First-principles data

- YSc₂AlN₄ in No. 166, (101̄0) plane strained biaxially by -0.8%: HSE06 (101̄0) out-of-plane strain 0.523 %
- Y₂In₂GaN₅ in No. 166, (101̄0) plane strained biaxially by -1.5%: HSE06 (101̄0) out-of-plane strain 1.444 %
- CdZn₄SeTe₄ in No. 160, (101̄0) plane strained biaxially by -1.2%: HSE06 (101̄0) out-of-plane strain 0.990 %
- InAlN₂ in No. 160, (101̄0) plane strained biaxially by +1.6%: r²SCAN (101̄0) out-of-plane strain -1.177 %
- VFe4AlSi2 in R-3m, -2.25% biaxial strain in the (10-10) plane: HSE06 (101̄0) out-of-plane strain 1.302 %
- K₄ZnSb₂ in No. 166, (101̄0) plane strained biaxially by +1%: r²SCAN (101̄0) out-of-plane strain -0.541 %
- GeC in No. 166, (101̄0) plane strained biaxially by +3%: r²SCAN (101̄0) out-of-plane strain -0.710 %
- ReB2 in R-3m, +1.6% biaxial strain in the (10-10) plane: r²SCAN (101̄0) out-of-plane strain -0.966 %
- CdZnSeTe in No. 160, (101̄0) plane strained biaxially by -0.8%: r²SCAN (101̄0) out-of-plane strain 0.734 %
- Mg₃Zn₂Se₂Te₃ in No. 160, (101̄0) plane strained biaxially by +2%: PBEsol (101̄0) out-of-plane strain -1.818 %
- InGaN₂ in No. 166, (101̄0) plane strained biaxially by -0.8%: r²SCAN (101̄0) out-of-plane strain 0.714 %
- Zn₅S₃SeTe in No. 160, (101̄0) plane strained biaxially by +3%: r²SCAN (101̄0) out-of-plane strain -2.198 %
- In₃Al₂As₃Sb₂ in No. 160, (101̄0) plane strained biaxially by +1.5%: r²SCAN (101̄0) out-of-plane strain -1.052 %
- rhombohedral Al4C3 in R-3m, +1% biaxial strain in the (10-10) plane: r²SCAN (101̄0) out-of-plane strain -0.488 %
- SrZnO2 in R-3m, -1% biaxial strain in the (10-10) plane: r²SCAN (101̄0) out-of-plane strain 1.065 %
- SrCaS2 in R-3m, +1% biaxial strain in the (10-10) plane: r²SCAN (101̄0) out-of-plane strain -0.648 %
- In2Ga3As2Sb3 in R3m, +0.5% biaxial strain in the (10-10) plane: r²SCAN (101̄0) out-of-plane strain -0.407 %
- delafossite CuAlO2 in R-3m, +0.5% biaxial strain in the (10-10) plane: r²SCAN (101̄0) out-of-plane strain -0.264 %
- Sc₂SiTe in No. 166, (101̄0) plane strained biaxially by +2%: r²SCAN (101̄0) out-of-plane strain -1.453 %
- PtCoO₂ in No. 166, (101̄0) plane strained biaxially by +1.5%: r²SCAN (101̄0) out-of-plane strain -1.147 %